Crystal; Symmetry; System; Functional; Result
Sb₂O₃; P6₃mc, hexagonal; external pressure of 4 GPa; DFT-r2SCAN; hole conductivity effective mass (directional harmonic mean) 0.925 m_0
Ti₃Sn; Pm3̄m, cubic; -; SCAN; formation energy -0.34 eV atom⁻¹